Simulation summary

Crystal & Symmetry & System & Functional & Electron affinity (EA) [eV] \\
\hline
ordered GaP$_{0.2}$Sb$_{0.8}$ (010) & Imm2 & slab thickness = 10.6 Å & MGGAC & 4.03 \\
Rb$_{2}$AgCl$_{7}$ (100) & C2/m & slab thickness = 10.0 Å & r²SCAN & 5.41 \\
YScTe$_{3}$ (010) & P2$_{1}$/m & slab thickness = 4.2 Å & HSE & 4.02 \\
ordered In$_{0.6}$Al$_{0.4}$Sb (100) & Imm2 & slab thickness = 4.5 Å & HSE & 3.52 \\